Calculated properties

IrB3 (space group P-6m2), (11-20) surface, 7.3 Å film | SG4 | E_surf: 2.40 J/m^2